Calculated properties

| compound | space group | case | method | result |
|---|---|---|---|---|
| ordered Si0.5Ge0.125Sn0.375 | #25 | neutral silicon on the tin site (SiSn) (next to 1 Ge, 2 Si and 1 Sn), 32-atom supercell | DFT-HSE06 | density of states within about 0.4 eV of the Fermi level 0.017 states/eV per atom |
| InTaO4 | #12 | (0 0 1)-oriented surface, 19.9 Å thick | r2SCAN+D3(BJ) | calculated smallest direct gap 3.475 eV |
| Sn3PtS5Te3 | Cm | Bi substituting for Sn (site 1 of 3), 1 in 6 | HSE06+D3(BJ) | substitution energy 1.0 eV |
| wurtzite-stannite Cu2ZnGeS4 | Pmn21 | Ir substituting for Zn, 1 in 4 | r2SCAN+D3(BJ)-ATM | substitution energy 3.1 eV |